According to PBEsol+DMFT at 600 K with J = 0.35 eV and a fixed double counting, paramagnetic, Ti3Co8ZnSi4 in Pm-3m, no. 221 (j: 0.35, double counting: fixed, bands: pbesol, kelvin: 600) has a charge gap of the paramagnetic DMFT solution of 0.0 eV, a DMFT quasiparticle mass enhancement m*/m_b of 1.49, a Sommerfeld coefficient γ per formula unit from DMFT of 83.9 mJ/(mol K²), a maximum persistent local magnetic moment along one axis in the paramagnetic state (DMFT) of 0.28 μ_B and a maximum DMFT instantaneous local moment √⟨m_z²⟩ of 1.53 μ_B.